Computed values

GGA-PBE run on tetragonal Al2O6SrZr (space group P4/mmm, No. 123) finished: calculated band gap = 1.7 eV